DFT results

| Formula | System | Functional | Remark | ⁶⁷Zn Fermi contact coupling constant [MHz] | Smallest-magnitude principal value of the ⁶⁷Zn hyperfine tensor [MHz] | Intermediate-magnitude ⁶⁷Zn A-tensor principal component [MHz] | Zinc-67 principal hyperfine parameter A of largest magnitude [MHz] |
|---|---|---|---|---|---|---|---|
| amorphous InGaZnO4 of low density (5.53 g/cm³) | Zn atom (neighbours O at 1.91, 1.91, 1.93 and 2.09 Å; nearest metal Zn at 2.87 Å; 2.53 Å from the defect) at interstitial H (charge 0; as H on metal; nearest metals Zn at 1.8 Å, In at 2.4 Å, Zn at 2.5 Å, In at 2.9 Å and Ga at 3.2 Å) | LAK on r²SCAN geometries | a learned potential made the glass; the isotropic part lacks core polarization; this form is never the stable one in HSE06 | -8.9 | -8.3 | -9.0 | -9.4 |
| amorphous Ga-Zn oxide (Ga:Zn = 1:5) | Zn atom (neighbours O at 1.93, 1.99 and 2.01 Å; nearest metal Zn at 2.81 Å; 2.44 Å from the defect) at an O vacancy holding one H (charge 0; as H on metal; the missing O was bonded to 5 Zn; nearest metals Zn at 2.0 Å, Zn at 2.2 Å, Zn at 2.2 Å, Zn at 2.4 Å and Zn at 2.4 Å) | HSE06 on r²SCAN geometries | not checked against measurements; a learned potential made the glass; it may ionize in a larger cell; the isotropic part lacks core polarization; this form is never the stable one in HSE06 | 241 | 230 | 233 | 259 |
| amorphous In-Ga-Zn oxide (In:Ga:Zn = 1:3:6) | Zn atom (neighbours O at 1.95, 1.97, 1.98, 2.16 and 2.34 Å; nearest metal Ga at 2.88 Å; 4.8 Å from the defect) at an O vacancy (charge +1; the missing O was bonded to 1 In, 1 Ga and 1 Zn; nearest metals Ga at 2.1 Å, In at 2.1 Å, Zn at 2.5 Å, Zn at 3.2 Å and Ga at 3.4 Å) | HSE06 on r²SCAN geometries | not checked against measurements; a learned potential made the glass; the isotropic part lacks core polarization; this form is never the stable one in HSE06 | 16.3 | 15.9 | 16.0 | 17.1 |